transition-state theory on r²SCAN+rVV10 gives the reaction MoF6 → MoF6* (between the inhibitors) at a full inhibitor layer of butanal (bound by butanal → C4H7O* + ½ H2; 5.6 per nm²) on TiN (100), bare (10 Pa gas pressure, 1.78 nm² cell) (remark: not checked against measurements; from a constrained structure, not a true saddle; the top may be a constrained point on the way into the layer; with estimated vibrations) a log10 of the reverse rate constant in s⁻¹ (400 °C) of -7.0 and a log10 of the reaction probability per collision (400 °C) of -0.1. transition-state theory on rev-vdW-DF2//r²SCAN+rVV10 gives the reaction HfCp(NMe2)3 → C11H22HfN3* + H* (by C-H scission; HfCp(NMe2)3 = (cyclopentadienyl)tris(dimethylamido)hafnium) at a full inhibitor layer of N,N-dimethylaniline (bound by PhNMe2 → C8H10N* + ½ H2; 1.9 per nm²) on bare (0001) face of ruthenium (10 Pa gas pressure, 1.57 nm² cell) (remark: not checked against measurements; a product has no bond to the surface, and might desorb; with estimated vibrations) a log10 of the reverse rate constant in s⁻¹ (250 °C) of 8.0. transition-state theory on optB88-vdW//r²SCAN+rVV10 gives the reaction Hf(NO3)4 → HfN4O12* (with its ring open) at a full inhibitor layer of acetic acid (bound by AcOH → C2H3O2* + ½ H2; 7.4 per nm²) on bare (110) face of tungsten (10 Pa gas pressure, 1.48 nm² cell) (remark: not checked against measurements; a higher saddle may lie on the way; an unconfirmed saddle; its electronic state is in doubt; other bonds change too; the inhibitors move aside, over an unknown barrier; with estimated vibrations) a log10 of the reverse rate constant in s⁻¹ (250 °C) of -4.5 and a log10 of the reaction probability per collision (250 °C) of -0.1. transition-state theory on r²SCAN+rVV10 predicts that the reaction O-H* + MoF6 → O-MoF5* + HF on 4H-SiC(0001), with one OH on each top Si atom (0.98 nm² cell, gas at 10 Pa) (remark: this method missed its lab check on sticking probabilities; a higher saddle may lie on the way; on the hexagonally stacked one of this polytype's two terraces) has a log10 of the reverse rate constant in s⁻¹ (250 °C) of 8.8 and a log10 of the reaction probability per collision (250 °C) of -4.2. transition-state theory on optB88-vdW//r²SCAN+rVV10 predicts that the reaction hexyne → C6H9* + H* (by C-H scission; hexyne = 3-hexyne) on bare C54-TiSi2(001) (1.57 nm² cell, gas at 10 Pa) (remark: r2SCAN+rVV10 missed its lab check on sticking probabilities; the slab has a lower form) has a log10 of the reverse rate constant in s⁻¹ (250 °C) of 9.8 and a log10 of the reaction probability per collision (250 °C) of 0.0. transition-state theory on HSE06-D3(BJ)//r²SCAN+rVV10 predicts that the reaction O-H* + WF6 → O-WF5* + HF at a full inhibitor layer of bis(dimethylamino)dimethylsilane (bound by SiMe2(NMe2)2 + H* → SiC4H12N* + C2H7N; 1.8 per nm²), less one molecule per cell, on amorphous Al₂O₃ with 7.2×10¹⁴ OH/cm² (10 Pa gas pressure, 1.11 nm² cell) (remark: not checked against measurements; one patch of a glass that a learned potential made; other bonds change too; the slab has a lower form; with estimated vibrations) has a log10 of the reverse rate constant in s⁻¹ (400 °C) of -0.1, a Arrhenius activation energy of desorption of the gaseous product (400 °C) of 0.60 eV and a log10 of the rate constant of desorption of the gaseous product in s⁻¹ (400 °C) of 11.3. transition-state theory on r²SCAN+rVV10 gives the reaction C5H14NSi* + H2O → SiMe3(NMe2) + OH* at a full inhibitor layer of (dimethylamino)trimethylsilane (bound by SiMe3(NMe2) → SiC5H14N* + ½ H2; 2.0 per nm²) on bare (110) face of molybdenum (10 Pa gas pressure, 1.54 nm² cell) (remark: this method missed its lab check on layers' densities and losses) a log10 of the reverse rate constant in s⁻¹ (250 °C) of 4.2, a Arrhenius activation energy of desorption of the gaseous product (250 °C) of 1.16 eV, a log10 of the prefactor of desorption of the gaseous product in s⁻¹ (250 °C) of 19.0, a log10 of the rate constant of desorption of the gaseous product in s⁻¹ (250 °C) of 7.8 and a log10 of the reaction probability per collision (250 °C) of -4.4. transition-state theory on HSE06-D3(BJ)//r²SCAN+rVV10 predicts that the reaction [C2H2N3]* + HfCp(NMe2)3 → NMe2* + [C2H2N3]Hf(C5H5)(NMe2)2 (HfCp(NMe2)3 = (cyclopentadienyl)tris(dimethylamido)hafnium) at a full inhibitor layer of 1,2,4-triazole (bound by triazole + OH* → C2H2N3* + H2O; 3.4 per nm²) on amorphous SiO₂ with 4.1×10¹⁴ OH/cm² (10 Pa gas pressure, 1.45 nm² cell) (remark: not checked against measurements; a higher saddle may lie on the way; an unconfirmed saddle; one patch of a glass that a learned potential made; the by-product is still bonded; the slab has a lower form; with estimated vibrations) has a log10 of the reverse rate constant in s⁻¹ (250 °C) of 7.6. transition-state theory on optB88-vdW//r²SCAN+rVV10 predicts that the reaction [C4H9O3P]H* + RuO4 → [C4H9O3P]ORuO2(OH)* at a full inhibitor layer of butylphosphonic acid (bound by BuPO3H2 → PC4H10O3* + ½ H2; 5.4 per nm²) on bare (111) face of copper (10 Pa gas pressure, 1.48 nm² cell) (remark: not checked against measurements; with estimated vibrations) has a log10 of the reverse rate constant in s⁻¹ (250 °C) of -4.8 and a log10 of the reaction probability per collision (250 °C) of -9.4. transition-state theory on HSE06-D3(BJ)//r²SCAN+rVV10 gives the reaction N-H* + Si2Cl6 → N-Si(SiCl3)Cl2* + HCl on NH₂/NH-terminated amorphous Si₃N₄ (4.3 NH₂/nm², 4.3 NH/nm²) (10 Pa gas pressure, 1.16 nm² cell) (remark: r2SCAN+rVV10 missed its lab check on sticking probabilities; its edge-sharing tetrahedra may be unusually reactive; one patch of a glass that a learned potential made; the adsorbed by-product has given its proton to another atom; the slab has a lower form) a log10 of the reverse rate constant in s⁻¹ (250 °C) of 5.9. transition-state theory on r²SCAN+rVV10 predicts that the reaction O-H* + Hf(OtBu)4 → O-Hf(OtBu)3* + tBuOH (Hf(OtBu)4 = tetrakis(tert-butoxo)hafnium) at a full inhibitor layer of trimethoxy(propyl)silane (bound by Si(nPr)(OMe)3 + H* → SiC5H13O2* + CH4O; 2.5 per nm²), less one molecule per cell, on amorphous HfO₂ with 6.7×10¹⁴ OH/cm² (10 Pa gas pressure, 1.19 nm² cell) (remark: not checked against measurements; from a constrained structure, not a true saddle; one patch of a glass that a learned potential made; the top may be a constrained point on the way into the layer; with estimated vibrations) has a log10 of the reverse rate constant in s⁻¹ (250 °C) of 7.7 and a log10 of the reaction probability per collision (250 °C) of -12.5. transition-state theory on ωB97M-V//r²SCAN+rVV10 gives the reaction HfCl4 → HfCl3* + Cl* on hydroxylated hexagonal La2O3(0001), with 10.0 OH per nm² (1.20 nm² cell, gas at 10 Pa) (remark: r2SCAN+rVV10 missed its lab check on sticking probabilities; other bonds change too; the slab has a lower form; the surface has many forms, and lower ones may exist) a log10 of the reverse rate constant in s⁻¹ (250 °C) of 2.7.